Calculated properties

Within LDA, the Ca₄ZnAl(110) surface (space group #123) (5.2 Å thick film) (remark: doubtful: it includes the strain energy of another functional's geometry) is found to have a γ_surf of 0.67 J/m².

Within r²SCAN, Se substituting for Ge (4-fold site) in Al6Ge5 (space group R-3c) (1 in 30) is found to have a theoretical largest gap near EF of 0.239 eV and a theoretical highest occupied to lowest unoccupied eigenvalue gap of 0.000 eV.

A neutral In vacancy (site 3 of 4) in In₆N₅As (space group #8) (36-atom cell, μi = μi(pure element)) was studied in HSE (remark: doubtful: it includes the strain energy of another functional's geometry), where its E_f equals 2.25 eV.

Within N12, F at the O position (site 2 of 2) in LiLa₂AuO₂Te₂ (space group #115) (1 of 8 replaced) is found to have a ΔE_sub of 0.41 eV.

A neutral Y interstitial in Y3Pd12Bi (space group P4/mmm) (32-atom cell, from the pure elements) was studied in mBEEF (remark: doubtful: it includes the strain energy of another functional's geometry), where its E_f equals 3.91 eV.

Within r²SCAN, the Hf₄NiGe₄(110) surface (space group #12) (10.4 Å thick film) is found to have an electron work function of 4.55 eV.

Within MS-B86bl, Cu3Sn (space group P63/mmc) is found to have an average DOS within approximately ±0.4 eV of the Fermi level of 0.261 states/eV per atom.

A neutral C interstitial defect in TiMo₆Al (space group #12) (supercell size: 24 atoms) was studied in HSE, where its average DOS within approximately ±0.4 eV of the Fermi level equals 0.493 states/eV per atom.